Crystal & Space group & System & Functional & Remark & Result \\
\hline
ZrSnSe$_{4}$ & P2/c & - & HSE06+D3 & - & calculated band-gap energy 1.0 eV \\
MgLa$_{2}$Zn (110) & Fm$\bar{3}$m & film 5.4 angstroms in thickness & r2SCAN+D3(BJ)-ATM & - & specific surface energy 0.9 J m⁻² \\
Au$_{2}$Cu$_{4}$Sn$_{3}$Bi$_{3}$ & P3m1 & neutral vacancy on the copper sublattice (site 1 of 4), pure-element reservoirs, 36-atom supercell & MS-B86bl & doubtful: it includes the strain energy of another functional's geometry & formation enthalpy 0.3 eV \\
FeIr$_{5}$ & Cm & - & OFR2 & - & electronic density of states near the Fermi level (within about 0.2 eV) 1.122 states/eV per atom; spin polarization ratio near the Fermi energy 12.68 %; maximum site-projected spin moment 2.860 Bohr magnetons \\
AgCu$_{4}$In & F$\bar{4}$3m & neutral copper-on-silver antisite, 24-atom host supercell & r2SCAN+D3(BJ) & - & electronic density of states near the Fermi level (within about 0.4 eV) 0.338 states/eV per atom \\
BaGa & I4/mmm & (100) surface, 3.7 Å film & r2SCAN+D4+SOC & - & calculated band-gap energy 0.0 eV \\
Al & I4/mmm & (110) surface, 22.0 Å film & DFT-PBEsol & doubtful: the k-mesh, or the interpolation on it, may be too coarse & mean NN distance 2.820 Å; shortest nearest-neighbor distance 2.802 Å \\
In$_{8}$BiAs$_{9}$ & Cm & middle dopant pair & DFT-HSE06 & doubtful: it includes the strain energy of another functional's geometry & defect–defect interaction energy (negative if attractive) -0.103 eV \\
YTiPt$_{6}$ & P4/mmm & neutral vacancy on the platinum sublattice (next to 8 Pt and 4 Ti), 32-atom host supercell & DFT-r2SCAN & - & electronic density of states near the Fermi level (within about 0.4 eV) 0.473 states/eV per atom \\
AgIn$_{2}$Sn$_{2}$ & I4mm & - & vdW-DF3-opt2 & doubtful: it includes the strain energy of another functional's geometry & formation energy per atom 0.0 eV/atom \\
CuAl$_{3}$ & R$\bar{3}$m & mercury incorporated on the aluminum sublattice (site 1 of 4), 1 in every 24 substituted & DFT-r2SCAN & - & a-axis lattice constant 2.810 Å; unit cell dimension c 52.20 Å; mean distance between the dopant and its 12 nearest neighbours 2.859 Å; ΔV/V (per-atom volumes) 1.446 % \\
La2SiGe & P21/m & - & DFT-r2SCAN & - & average nearest-neighbor distance around Si (CN = 2) 2.611 Å \\
RaSnF6(11-20) surface & R-3, rhombohedral & thickness t = 11.3 Å & HISS+SOC & doubtful: it includes the strain energy of another functional's geometry & specific surface energy 0.2 J m⁻² \\
CoAu$_{3}$Cu$_{2}$Sn$_{6}$ (100) & C2/m & film 19.4 angstroms in thickness & DFT-r2SCAN & - & electronic density of states near the Fermi level (within about 0.2 eV) 0.448 states/eV per atom \\
Ba$_{2}$In$_{2}$O$_{5}$ & Pmm2 & neutral hydrogen interstitial defect, 36-atom host supercell & DFT-PBEsol & - & net spin magnetisation per cell 0.926 Bohr magnetons; maximum site-projected spin moment 0.125 Bohr magnetons \\
MgLa$_{2}$Ni$_{4}$Ge$_{3}$ & P$\bar{4}$m2 & - & r2SCAN+rVV10 & - & electronic density of states near the Fermi level (within about 0.4 eV) 0.686 states/eV per atom \\
delafossite PtCoO$_{2}$ & - & niobium incorporated on the platinum sublattice, 1 in every 7 substituted & DFT-PBEsol & - & electronic density of states near the Fermi level (within about 0.4 eV) 0.449 states/eV per atom \\
Ti6In2N & - & (111) film, about 10 Å thick (on the ordered crystal's own axes) & DFT (LDA) & - & electron work function 4.7 eV \\
La2IrRhP2O2 & P-4m2 & In substituting for Rh, 1 in 4 & r2SCAN+rVV10 & - & electronic density of states near the Fermi level (within about 0.4 eV) 0.382 states/eV per atom \\
CoNi2Cu2Al5 & P4mm & (110) surface, 8.2 Å film & r2SCAN+rVV10 & - & electronic density of states near the Fermi level (within about 0.2 eV) 0.355 states/eV per atom; maximum site-projected spin moment 1.209 Bohr magnetons \\
Zr$_{3}$TiSeTe$_{7}$ & P3m1 & neutral titanium-on-tellurium antisite (site 2 of 7), pure-element reservoirs, 36-atom supercell & DFT (LDA) & doubtful: it includes the strain energy of another functional's geometry & formation enthalpy 3.5 eV \\
ZrAu$_{2}$Al (110) & Fm$\bar{3}$m & film 7.0 angstroms in thickness & HSEsol & - & calculated band-gap energy 0.0 eV \\
Sr4RuFe3O12 & P4/mmm & neutral B interstitial, 40-atom cell & DFT-r2SCAN & doubtful & electronic density of states near the Fermi level (within about 0.4 eV) 0.192 states/eV per atom; net spin magnetisation per cell 29 Bohr magnetons \\
Ru2B3 & P63/mmc & Pb substituting for Ru, 1 in 16 & DFT-HSE06 & - & electronic density of states near the Fermi level (within about 0.4 eV) 0.151 states/eV per atom \\